Calculated properties

formula, space group, case, method, remark, result
MgLaPd2Ge2(10-10) slab, "P-3m1, trigonal", t_film = 3.7 Å, PBEsol+DMFT, -, largest long-lived d-shell local moment in the paramagnetic state 0.009 μ_B; largest equal-time local magnetic moment of any d shell 0.634 μ_B; quasiparticle mass enhancement factor m*/m_b 1.006
Ge3C, Imm2, -, AM05, doubtful: it includes the strain energy of another functional's geometry, formation energy from the elements 0.46 eV atom⁻¹
SrCaIrGaO6, Cm, -, DFT (LDA), -, electronic density of states near the Fermi level (within about 0.4 eV) 0.538 states/eV per atom; spin polarization ratio near the Fermi energy -13.98 %; maximum site-projected spin moment 0.588 μ_B
MgCu5, R32, "neutral N interstitial, 24-atom cell", r2SCAN+D4, -, electronic density of states near the Fermi level (within about 0.4 eV) 0.295 states/eV per atom
Sr2CaAg6(10-10) slab, "P6/mmm, hexagonal", t_film = 21.2 Å, SCAN+rVV10, -, work function 3.42 eV
TaPd(110) slab, "P4/nmm, tetragonal", t_film = 11.6 Å, DFT (LDA), -, work function 4.87 eV
Cd2Ge, Fm-3m, -, PET-OMat-S (machine-learned potential), -, atomic volume 24.1 Å³/atom
Ti8CN4, "R-3m, rhombohedral", "neutral nitrogen vacancy (site 1 of 2), 26-site supercell", r2SCAN-L, -, electronic density of states near the Fermi level (within about 0.4 eV) 0.661 states/eV per atom